AuNiSn₂ [P3m1, no. 156]
functional: SevenNet-l3i5 (machine-learned potential)
single-crystal elastic constant C44: 25.16 GPa
polycrystalline Poisson's ratio ν (Hill average): 0.389
vL (polycrystal): 3.438 km s⁻¹
shear sound speed (polycrystalline): 1.466 km s⁻¹
Debye temperature (elastic): 180.8 K

ordered NaSn₀.₅Ge₀.₅Cl₃ [P4/mmm, no. 123], P = 8 GPa
functional: DFT (PBEsol)
mean atomic volume: 24.4 Å³/atom

SrPbHfTiO₆ [I4̄, no. 82], +2% isotropic strain within the (100) plane
functional: MACE-MPA-0 (machine-learned potential)
mean atomic volume: 13.6 Å³/atom

AlN, +3.6% isotropic strain within the (0001) plane
functional: DFT (PBEsol)
E_strain: 34.62 meV per atom
mean in-plane stress σ∥ (positive = tensile): 13.84 GPa